Task: estimate the r²SCAN result for a (102)-oriented Cs4Al3Ti4BO16 surface [I-42m].
Answer: surface energy 1.4 J/m²

Q: What does r²SCAN give for CaHo6FeNi8Sb8 [F-43m] (remark: 4f moments left out; the magnetic order is undecided)?
A: The net magnetic moment is 0.0 μB per atom.

Q: What does r²SCAN+rVV10 give for Na2B14P2O5N14H2 [P-1]?
A: The volume is 10 Å³ per atom.

Q: What does r²SCAN+D4 give for MoPo2 [P63/mmc]?
A: The shear modulus is 24 GPa and the Young's modulus is 58 GPa.

Task: estimate the r²SCAN result for ZnSb2 [Pna21].
Answer: calculated band gap 0.9 eV

Q: What does r²SCAN+rVV10 give for CsRb4SnP3 [P21/c]?
A: The bulk modulus is 20 GPa.

Q: What does HSE06 give for Gd3LuGe4O14 [R-3m]?
A: The calculated band gap is 4.8 eV.

Task: estimate the r²SCANh result for ordered In0.4Al0.6As [C2].
Answer: electronic permittivity 8.98, lowest optical vibration at Γ 77 cm⁻¹ and highest vibration at Γ, with the longitudinal shift 381 cm⁻¹

Task: estimate the r²SCAN, for the best-conducting or the mean polarisation result for LaPt2O4 [P42/mmc].
Answer: energy of the lowest plasmon for the best-conducting or the mean polarisation 2.00 eV

Task: estimate the r²SCAN result for Be4B6O12S [I-43m] (temperature: 300).
Answer: share of the heat-carrying phonons' scattering that is by four-phonon collisions at 300 K by the Boltzmann equation in r2SCAN 2.3 %

Q: What does HSE06 give for NaMoO3 [P-1]?
A: The calculated band gap is 1.9 eV.

Q: What does r²SCAN give for a (110)-oriented AlSi7C8 surface [F-43m]?
A: The work function is 5.1 eV.